Within r2SCAN, TiCd2Sb in P4/nmm is found to have an atomic volume of 22.1 Å3/atom.
CaBe3TeO7 in P63mc was studied in r2SCAN, where its modulus of rigidity (G) equals 99 GPa and its elastic modulus equals 244 GPa.
Within Boltzmann equation in r2SCAN, with As's mass set to 31, CaMg2AsP in P3m1 (temperature: 300, mass of: As, mass: 31.0) is found to have a directionally averaged κL at room temperature from the r2SCAN phonon BTE with one element's mass altered of 7.12 W m⁻¹ K⁻¹, a lattice thermal conductivity along the most conductive direction at room temperature (BTE, r2SCAN, atomic mass of one element changed) of 7.35 W m⁻¹ K⁻¹, a lattice thermal conductivity along the least conductive direction at room temperature (BTE, r2SCAN, one element's atomic mass modified) of 6.65 W m⁻¹ K⁻¹, a lattice thermal conductivity anisotropy κ_max/κ_min at room temperature with one element's mass changed (BTE, r2SCAN) of 1.11, an isotopically pure average lattice thermal conductivity at room temperature (r2SCAN, BTE, one element's mass changed) of 7.28 W m⁻¹ K⁻¹ and a mean relative phonon linewidth at room temperature (BTE, r2SCAN, one element's mass changed) of 1.21 %.
TlAcO3 in P21/m was studied in r2SCAN, where its κL along a at room temperature (BTE, r2SCAN) equals 4.80 W m⁻¹ K⁻¹, its phonon thermal conductivity along b at room temperature from r²SCAN Boltzmann transport calculations equals 6.77 W m⁻¹ K⁻¹, its lattice thermal conductivity along the c axis at room temperature (BTE, r2SCAN) equals 5.59 W m⁻¹ K⁻¹, its phonon mean free path at which the normalized cumulative κL reaches 0.5 (BTE with r2SCAN, T = 300 K) equals 81.7 nm, its r2SCAN-BTE orientationally averaged lattice thermal conductivity at room temperature in the isotopically pure limit equals 5.64 W m⁻¹ K⁻¹ and its four-phonon scattering fraction for heat-carrying modes at room temperature from the Boltzmann transport equation with r2SCAN equals 6.4 %.
GdAlWO6 in Pna21 was studied in r2SCAN, where its compression modulus equals 189 GPa.
CuGa in P-6m2 was studied in r2SCAN+rVV10, where its majority-minus-minority spin polarisation of the current equals 0.00 %, its RMS Fermi velocity vF,rms equals 11.85 10⁵ m/s, its lowest intraband plasma frequency over all polarization directions equals 7.63 eV, its ρ0λ equals 10.0 10⁻¹⁶ Ω m², its minimum ρλ over the transport axes equals 9.9 10⁻¹⁶ Ω m² and its ρλ figure of merit along the least favorable axis equals 10.1 10⁻¹⁶ Ω m².
Within r2SCAN with the coupling to phonons, Ba4Pt5Cd in C2/m is found to have a linear specific heat coefficient at the r2SCAN level of 5.37 mJ/(mol K²).
Y2WO6 in Pbcn was studied in HSE06, where its calculated smallest valence-to-conduction band separation at the same k-point equals 3.86 eV and its density equals 6.57 g cm⁻³. When Y2WO6 (P21/m) is measured, the density is 6630 kg/m³.